DFT results

Within hybrid DFT (HSE06), a film, in (010) orientation, of Mn2GeO4 (approximately 14 Å thick, with Zn on the outermost Mn sites) is found to have a maximum local spin moment of 4.332 μB.
A (001) slab of Ag2ZnF5 (Cmcm, no. 63) (10.6 Å slab) was studied in HISS, where its workfunction equals 7.9 eV.
Within SOGGA, Sc4HfNi5 (P4/mmm, no. 123) is found to have an electronic density of states near the Fermi level (within about 0.2 eV) of 0.753 states/eV per atom.
Within hybrid DFT (HSE06), Rh5NiIn6 (P2/m, no. 10) is found to have a calculated energy band gap of 0.0 eV.
A (001) slab of KCl3 (P-1, no. 2) (22.8 Å slab) was studied in HSEsol, where its ionization energy equals 7.9 eV.
Within optPBE-vdW, TiTa2Te4 (C2/m) is found to have an electronic density of states near the Fermi level (within about 0.2 eV) of 0.567 states/eV per atom, a near-EF spin polarization of 9.42 % and a maximum local spin moment of 0.806 μB.
AlB3N3As (Pm, no. 6) was studied in hybrid DFT (HSE06), where its electronic density of states near the Fermi level (within about 0.4 eV) equals 0.124 states/eV per atom.
The (101) surface of MgTaN2 (I41/amd) (11.5 Å film) was studied in hybrid DFT (HSE06), where its electronic density of states near the Fermi level (within about 0.2 eV) equals 0.182 states/eV per atom.
Within hybrid DFT (HSE06), a (11-20) slab of TiMoAlC (P63mc, no. 186) (7.5 Å slab) (remark: doubtful: it includes the strain energy of another functional's geometry) is found to have a specific surface energy of 2.8 J/m2.
PdSeS (P213, no. 198) was studied in DFT (r2SCAN) (remark: doubtful: the cell and its end members may not have kept one structure), where its excess enthalpy over a mechanical mixture of Pa-3 PdSe2 and Pa-3 PdS2 equals 21.18 meV/atom.
The neutral O_{i} defect in Fe3Ni20B6 (Fm-3m, no. 225) (calculated in a cell of 29 atoms) was studied in DFT-PBEsol, where its displacement d_max of the most displaced host atom equals 0.064 angstrom.
Within DFT-PBEsol, V3Cu2 (Fmmm, no. 69) (remark: doubtful: it relaxed to a cell whose proportions differ from the given one's by over 8%) is found to have a volume per atom of 12 Å³/atom.